Computed values

We ran r²SCAN on C₂NbTa (#174) (under biaxial strain of +2.4% in the (0001) plane) and found that its (0001) out-of-plane strain is -1.848 %. We ran PBE on Ge₃N₈Si₃ (#174) (under biaxial strain of +1% in the (0001) plane) and found that its (0001) out-of-plane strain is -0.382 %. When InAlPSb (R3m) (+1% biaxial strain in the (0001) plane) is calculated with LDA, the (0001) out-of-plane strain is -0.581 %. We ran PBEsol on C₄NbTaVZr (#160) (under biaxial strain of +1% in the (0001) plane) and found that its (0001) out-of-plane strain is -0.692 %. We ran PBEsol on C₂HfW₃ (#194) (under biaxial strain of -1% in the (0001) plane) and found that its (0001) out-of-plane strain is 0.975 %. We ran r²SCAN on MoN₆Ta₅ (#187) (under biaxial strain of +1.2% in the (0001) plane) and found that its (0001) out-of-plane strain is -0.460 %. When Cu₂NiS₈Ti₃ (#166) (under biaxial strain of -1.6% in the (0001) plane) is calculated with PBE, the (0001) out-of-plane strain is 1.342 %. When proustite (Ag₃AsS₃) (under biaxial strain of -1.2% in the (0001) plane) is calculated with r²SCAN, the (0001) out-of-plane strain is 2.209 %. We ran PBE on WMoZn12 (R-3m) (-3% biaxial strain in the (0001) plane) and found that its (0001) out-of-plane strain is 1.583 %. We ran PBEsol on CoRu (#156) (under biaxial strain of +1% in the (0001) plane) and found that its (0001) out-of-plane strain is -0.644 %. When In2SeS (P-6m2) (+3% biaxial strain in the (0001) plane) is calculated with PBE+D3(BJ), the (0001) out-of-plane strain is -2.287 %. When Al₂C₃Ta₅ (#166) (under biaxial strain of -1% in the (0001) plane) is calculated with PBE, the (0001) out-of-plane strain is 0.690 %. When CNTi₂ (#166) (under biaxial strain of +1.5% in the (0001) plane) is calculated with LDA, the (0001) out-of-plane strain is -0.885 %. When BrIPb (#156) (under biaxial strain of -0.8% in the (0001) plane) is calculated with rev-vdW-DF2, the (0001) out-of-plane strain is 0.868 %. When MoS₂Se₂Ta (#187) (under biaxial strain of -3% in the (0001) plane) is calculated with PBE+D3(BJ), the (0001) out-of-plane strain is 0.954 %. We ran PBEsol on C₂WZr (#187) (under biaxial strain of -2% in the (0001) plane) and found that its (0001) out-of-plane strain is 0.734 %. We ran PBE on AsIn₂P (#160) (under biaxial strain of -2.4% in the (0001) plane) and found that its (0001) out-of-plane strain is 1.380 %. We ran PBE on YGa3O6 (R3) (-1% biaxial strain in the (0001) plane) and found that its (0001) out-of-plane strain is 0.809 %. We ran r2SCAN+D3(BJ) on MoNbS₈W₂ (#156) (under biaxial strain of -1% in the (0001) plane) and found that its (0001) out-of-plane strain is 0.329 %. When CdSeTeZn (#160) (under biaxial strain of -0.8% in the (0001) plane) is calculated with PBE, the (0001) out-of-plane strain is 0.548 %. We ran PBE on YbCrMnBi2 (P3m1) (+2% biaxial strain in the (0001) plane) and found that its (0001) out-of-plane strain is -1.954 %. When TlScS2 (P63/mmc) (+2% biaxial strain in the (0001) plane) is calculated with PBEsol, the (0001) out-of-plane strain is -1.258 %. When hexagonal SeZn (under biaxial strain of +2% in the (0001) plane) is calculated with PBEsol, the (0001) out-of-plane strain is -1.212 %. We ran PBEsol on HfN₄Zr₃ (#187) (under biaxial strain of -2.25% in the (0001) plane) and found that its (0001) out-of-plane strain is 1.243 %. We ran PBE on WSiC2 (P63mc) (-3% biaxial strain in the (0001) plane) and found that its (0001) out-of-plane strain is 1.504 %. When C₂NbSc (#166) (under biaxial strain of -1% in the (0001) plane) is calculated with PBEsol, the (0001) out-of-plane strain is 0.617 %. We ran r²SCAN on BiFe₂LaO₆ (#146) (under biaxial strain of -0.8% in the (0001) plane) and found that its (0001) out-of-plane strain is 0.686 %. We ran PBEsol on Ni2AuAlSb2 (R3m) (-1.2% biaxial strain in the (0001) plane) and found that its (0001) out-of-plane strain is 1.507 %. We ran PBE+D3(BJ) on BiTaSe4 (P-6m2) (+0.75% biaxial strain in the (0001) plane) and found that its (0001) out-of-plane strain is -0.548 %. When AlAs₃B₂ (#156) (under biaxial strain of -0.8% in the (0001) plane) is calculated with rVV10, the (0001) out-of-plane strain is 0.244 %. When CdCl₂ (#166) (under biaxial strain of +3% in the (0001) plane) is calculated with PBE+D3(BJ), the (0001) out-of-plane strain is -3.077 %. We ran r²SCAN on CN₃Ti₂Zr₂ (#166) (under biaxial strain of +1.5% in the (0001) plane) and found that its (0001) out-of-plane strain is -1.001 %.